{"formula": "normal spinel Mg2SnO4", "sg": "Fd-3m", "case": "(110) surface", "xc": "r²SCAN", "surface energy [J/m²]": 1.68}
{"formula": "rhombohedral Y3Ag2Al7(11-26)", "sg": "R-3m", "xc": "r²SCAN", "surface energy [J/m²]": 1.35}